First-principles data

TiAl2 intermetallic (Cmmm, orthorhombic), (010)-oriented surface, film thickness 6.0 Å | DFT (PBEsol) | average nearest-neighbor distance ⟨dNN⟩ 2.721 angstrom | slab thickness between the outermost nuclei 4.192 angstrom | minimum atomic pair distance r_min 2.677 angstrom
iridium palladium silicide (IrPdSi2) (Pmn21, orthorhombic), (100)-oriented surface, film thickness 7.0 Å | DFT (PBEsol) | average nearest-neighbor distance ⟨dNN⟩ 2.346 angstrom | slab thickness between the outermost nuclei 5.092 angstrom | minimum atomic pair distance r_min 2.302 angstrom
Y2CSe, (11-20) film, slab thickness of about 7 Å, indexed in the ordered cell, Se atoms nearest the surface replaced with Te | DFT (PBEsol) | average nearest-neighbor distance ⟨dNN⟩ 2.458 angstrom | vertical distance between the top and bottom atoms 6.798 angstrom | nearest-neighbour separation between a substitutional atom and the host film 3.203 angstrom
dinickel boride (I4/mcm, tetragonal), (100)-oriented surface, film thickness 7.4 Å | DFT (r2SCAN) | average nearest-neighbor distance ⟨dNN⟩ 2.001 angstrom | slab thickness between the outermost nuclei 6.382 angstrom | minimum atomic pair distance r_min 1.941 angstrom
ordered PbS0.5Se0.5 (R-3m, rhombohedral), (11-20)-oriented surface, film thickness 4.3 Å | DFT (PBE) | average nearest-neighbor distance ⟨dNN⟩ 2.760 angstrom | slab thickness between the outermost nuclei 1.973 angstrom | minimum atomic pair distance r_min 2.728 angstrom
zinc-blende CdTe (F-43m), (110) surface, 9.1 Å film | DFT-LDA | average nearest-neighbor distance ⟨dNN⟩ 2.741 angstrom | slab thickness between the outermost nuclei 7.313 angstrom | minimum atomic pair distance r_min 2.735 angstrom
indium aluminum gallium arsenide (InAlGaAs3) (C2221, orthorhombic), (110)-oriented surface, film thickness 11.0 Å | DFT (PBEsol) | average nearest-neighbor distance ⟨dNN⟩ 2.532 angstrom | slab thickness between the outermost nuclei 9.938 angstrom | minimum atomic pair distance r_min 2.447 angstrom
CoAg intermetallic (P-6m2, hexagonal), (11-20)-oriented surface, film thickness 8.1 Å | DFT (PBE) | average nearest-neighbor distance ⟨dNN⟩ 2.479 angstrom | slab thickness between the outermost nuclei 7.239 angstrom | minimum atomic pair distance r_min 2.238 angstrom
plumbous bromide (Pnma, orthorhombic), sheet, 1 ML | rev-vdW-DF2 | average nearest-neighbor distance ⟨dNN⟩ 3.053 angstrom | vertical distance between the top and bottom atoms 3.411 angstrom | a-axis length 4.386 angstrom
ordered Na0.5Li0.5C (Imm2, orthorhombic), (100)-oriented surface, film thickness 6.1 Å | DFT (PBE) | average nearest-neighbor distance ⟨dNN⟩ 1.814 angstrom | slab thickness between the outermost nuclei 4.301 angstrom | minimum atomic pair distance r_min 1.261 angstrom
AuTl2 intermetallic (I4/mcm, tetragonal), (101)-oriented surface, film thickness 6.7 Å | DFT (PBEsol) | average nearest-neighbor distance ⟨dNN⟩ 2.837 angstrom | slab thickness between the outermost nuclei 5.275 angstrom | minimum atomic pair distance r_min 2.775 angstrom
AgGaO2 (I-42d), (110) surface, 3.6 Å film | DFT (PBEsol) | average nearest-neighbor distance ⟨dNN⟩ 1.928 angstrom | slab thickness between the outermost nuclei 1.942 angstrom | minimum atomic pair distance r_min 1.886 angstrom